Task: estimate the DFT-PBEsol result for Hg3MgS2Se2 (Cm, No. 8).
Answer: volume 26.5 Å³ per atom